DFT results

When InLaY2 (No. 123) is calculated with r2SCAN meta-GGA, the largest atomic magnetic moment is 0.36 μ_B, the magnetization is 0.15 T, the magnitude of the spin polarization at the Fermi level is 18 % and the E(lowest non-FM order) − E(FM) is 23.8 meV per magnetic atom. When Li2CuAlAs2 (Ibam) is calculated with r²SCAN+rVV10, the enthalpy of formation is -0.58 eV per atom. We ran r2SCAN meta-GGA on CaHfO6Sr3 (No. 167) and found that its D_calc is 5.75 g/cm3, its ΔE vs. competing phases is 43 meV/atom and its E_coh is 6.09 eV per atom. We ran r²SCAN+rVV10 on Ca2HgN (No. 166) and found that its ratio of the second-largest to the largest principal plasma energy is 1.